Computed values

Task: estimate the PBE+D3(BJ) result for a two-dimensional structure of trigonal ZrPI (space group P3m1, No. 156) (N = 2 layers).
Answer: harmonic mean of the directional hole effective masses 0.372 m0